First-principles data

Compound  Symmetry  Theory  on-site magnetic moment m_W [μB]
W3InO9  #183  r²SCAN+U  0.07